{"formula": "a-InGaZnO (In:Ga:Zn = 1:3:2)", "case": "In atom (bonded to 5 O; 3.19 Å from the defect) at interstitial H (charge -1; as a hydroxyl; nearest metals Ga at 2.4 Å, Zn at 2.7 Å, Ga at 2.9 Å, In at 3.1 Å and In at 3.2 Å)", "xc": "DFT-r2SCAN", "remark": "such values missed their lab check, which had only other elements; a learned potential made the glass; metals trap two of the electrons, and in HSE06 such forms are almost never as stable as charge +1; includes a lasting rearrangement of the glass", "C_Q (e²qQ/h) of ¹¹⁵In [MHz]": -118, "quadrupolar asymmetry parameter ηQ": 0.83}
{"formula": "gas-phase reaction GaMe2(SiMe3) → GaMe2 + SiMe3", "xc": "a collision-limit estimate on r²SCAN-D4//PBE0-D3(BJ)", "remark": "not checked against measurements", "log10 of an upper bound on the high-pressure rate constant in s⁻¹ at 200 °C": -11.3, "log10 of an upper bound on the high-pressure rate constant in s⁻¹ at 300 °C": -6.2, "log10 of an upper bound on the high-pressure rate constant in s⁻¹ at 400 °C": -2.6}
{"formula": "one rhodium atom on a free-standing, defect-free hexagonal BN monolayer", "case": "at the transition state for passing through", "xc": "r²SCAN+rVV10", "E_def of the sheet [eV]": 11.17}
{"formula": "H/4H-SiC(000-1) with bilayer steps", "case": "band of the Si-H stretch of SiH3 bonded to Si (3 modes per cell) at the reacting site after the step SiH2(g) + H* → SiH3* (at a surface Si atom at a step's edge; with very narrow terraces), 2.6 nm² cell", "xc": "DFT-PBEsol", "remark": "not checked against measurements; the product may have lower forms; rough, from few k-points", "IR intensity per cell summed over both in-plane directions [km/mol]": 360}